According to r²SCAN, interstitial N in HfTi2N4 [Cmcm] has a volume that one added N atom takes up of 8.8 Å³ and a change of the cell's net moment with one N atom added of 0.00 μB.
At the r²SCAN level, N in an interstitial position (N_i) in tetragonal Zr3SiO8 [I-42m, No. 121] shows a volume that one added N atom takes up of 10.6 Å³ and a change of the cell's net moment with one N atom added of 1 μB.
According to r²SCAN, interstitial N in Ca2ScO3 [Immm] has a volume that one added N atom takes up of 22.6 Å³ and a change of the cell's net moment with one N atom added of 0.00 μB.
According to GGA-PBEsol, interstitial N in Ti2SiC [P63/mmc] has a volume that one added N atom takes up of 5.4 Å³ and a change of the cell's net moment with one N atom added of 0.00 μB.
At the r²SCAN level, N in an interstitial position (N_i) in orthorhombic Cu5Ge2 [Cmcm, No. 63] shows a volume that one added N atom takes up of 9.9 Å³ and a change of the cell's net moment with one N atom added of 0.00 μB.
At the SCAN level, N in an interstitial position (N_i) in ferroelectric orthorhombic zirconia shows a volume that one added N atom takes up of 6.4 Å³ and a change of the cell's net moment with one N atom added of 0.00 μB.
At the r²SCAN level, N in an interstitial position (N_i) in cubic YGe64 [P-43m, No. 215] shows a volume that one added N atom takes up of 10.5 Å³ and a change of the cell's net moment with one N atom added of 0.00 μB.
According to r²SCAN, interstitial N in Pt2Te [P63/mmc] has a volume that one added N atom takes up of 9.0 Å³ and a change of the cell's net moment with one N atom added of 0.00 μB.